DFT results

Calculations on ordered Mg0.5Zn0.5O (C2/m, No. 12) (under 8 GPa pressure) with rigid-ion Morse (force field) yield an atomic volume of 8.9 Å³/atom.
With DFT (PBEsol), we obtain for Mg5Zn2Se3Te4 (R3m) a ΔEf of -0.84 eV atom⁻¹.